* Sb3GaPAs3 (Cm), on the lattice of In3GaPAs3: DFT-PBEsol density of states N(E) averaged over approximately E_F ± 0.2 eV 0.425 states/eV per atom